crystal; symmetry; system; functional; remark; result
amorphous ZrO2 on amorphous Al2O3; -; "O atom (bonded to 3 Zr at 1.98 to 2.24 Å; 0.8 Å from the defect's centre; 1.5 Å into the amorphous ZrO2 from the interface) at an O vacancy (charge +2; 1.9 Å into the amorphous ZrO2 from the interface) in a stack"; r2SCAN ΔSCF on HSE06 geometries; "atoms' shifts narrowly missed their lab check; one small model of the interface; includes a wider rearrangement of the stack; atoms move off their sites; the defect has rebonded away from its first site"; core-level O 1s binding-energy shift (relative to the mean line inside the amorphous ZrO2 without the defect) 0.75 eV
a-In–Ga–Zn–O with cation ratio In:Ga:Zn = 1:4:1; -; O atom (neighbours Ga at 1.85 Å (which has 4 O), Ga at 1.94 Å (4 O), In at 2.14 Å (5 O)), quenched, defect-free, sample ID 6; r2SCAN ΔSCF; "not checked against measurements; a learned potential made the glass"; core-level O 1s binding-energy shift (relative to its element's mean in the defect-free film) 0.73 eV
a-In–Ga–Zn–O with cation ratio In:Ga:Zn = 4:1:1; -; O atom (neighbours In at 2.09 Å (which has 6 O), In at 2.10 Å (5 O), In at 2.11 Å (6 O)), quenched, defect-free, sample ID 5; LAK ΔSCF on r2SCAN geometries; "not checked against measurements; a learned potential made the glass"; core-level O 1s binding-energy shift (relative to its element's mean in the defect-free film) -0.39 eV
zinc-blende GaP; F-43m; O on P's site next to Zn on Ga's site, charge 0, atom: O with 3 Ga at 2.01 Å, part of the defect; PBEsol ΔSCF on r2SCAN geometries; "such values missed their lab check; one k-point can split like atoms by about 0.3 eV"; core-level O 1s binding-energy shift (relative to O on P's site at charge +1) -0.25 eV